DFT results

The (112) surface of La2Ni4SnSb3 (P-4m2) (treated as non-magnetic) was studied in r2SCAN meta-GGA, where its surface energy per unit area equals 0.95 J/m^2.

Rh3Zn5 (Cmmm) was studied in r2SCAN meta-GGA, where its formation enthalpy equals -0.43 eV/atom.

LiNb2O5 (Cmcm) was studied in HSE06 hybrid DFT, where its maximum local magnetic moment equals 0.16 μ_B and its magnetization equals 0.00 T.

BaIn (Cmcm) was studied in r²SCAN+rVV10, for its lowest face, where its surface formation energy per unit area equals 0.49 J/m^2 and its workfunction ϕ equals 2.23 eV.

Zn2Al2O5 (R3m) was studied in HSE06 hybrid DFT, where its electron complexity factor (HSE06) equals 1, its m_e* (HSE06, lightest direction) equals 0.35 m_0, its HSE06 electron effective mass along the heaviest direction equals 0.36 m_0, its HSE06 minimum direct CB1–CB2 splitting near the CBM equals 1.72 eV, its assured n-type complexity factor calculated with the HSE06 hybrid functional equals 1 and its assured electron DOS mass m_de calculated with the HSE06 hybrid functional equals 0.35 m_0.

Mn3Ni7Ge2 (I4/mmm) was studied in r2SCAN meta-GGA, where its K_0 equals 174 GPa.

Within r²SCAN+rVV10, Sc3HgS (Pnma) (remark: the magnetic order is undecided) is found to have a net magnetic moment μ of 0.10 Bohr magnetons per atom.

Within the study of adsorption in HSE06 (starting from r²SCAN's structures), the (110) surface of Sr2PdAl2 (C2/c) is found to have an O adsorption energy (HSE06) of -2.288 eV.

TbNi2In (Pmma) was studied in r2SCAN meta-GGA (remark: 4f moments left out), where its net magnetic moment μ equals 0.00 Bohr magnetons per atom.

AsS2 (C2) was studied in HSE06 hybrid DFT, where its calculated minimum vertical gap between the valence and conduction bands equals 2.83 eV and its calculated band gap in the presence of spin-orbit coupling equals 2.47 eV.

Sr4Ir3O10 (P21/c) was studied in r2SCAN meta-GGA (remark: the magnetic order is undecided), where its maximum local magnetic moment equals 0.20 μ_B, its magnetization equals 0.05 T, its unsigned degree of spin polarisation at E_F equals 92 % and its ferromagnetic stabilization energy relative to the lowest competing magnetic order equals 2 meV per magnetic atom.

Ac5C2Br9 (P-1) was studied in HSE06 hybrid DFT, where its calculated minimum vertical gap between the valence and conduction bands equals 2.16 eV.

Within r²SCAN+rVV10, Ce2CoSb4 (P-4m2) is found to have a volume per atom of 26.2 Å3/atom.

Cu2GeTeSe2 (Imm2) was studied in r²SCAN+rVV10, where its K_0 equals 67 GPa.

The (111) surface of Ta4CN (C2/m) was studied in r2SCAN meta-GGA, where its ΔE_ads of undissociated H2 at the r²SCAN level equals -0.37 eV.

Within r2SCAN meta-GGA, Li3LaPt2 (P6/mmm) is found to have a modulus of elasticity in shear of 24 GPa and a modulus of elasticity in tension of 65 GPa.